First-principles data

Compound	Space group	System	Functional	Remark	log10 of the equilibrium concentration of dissolved I in atoms per host atom at 100 °C	log10 of the equilibrium concentration of dissolved I in atoms per host atom at 400 °C	log10 of the equilibrium concentration of dissolved I in atoms per host atom at 800 °C
dititanium nitride	#136	I_{i}, in 1 bar HI + 1 bar H2, provided no compound precipitates	r²SCAN+rVV10 on rescaled r²SCAN geometries	not checked against measurements; the lowest interstitial has a host atom off its site, which may take a high barrier to reach; in the undisturbed crystal it would dissolve less, bind to vacancies more strongly and perhaps move faster; the small cell strains the interstitial, raising its energy	-95.7	-55.4	-36.6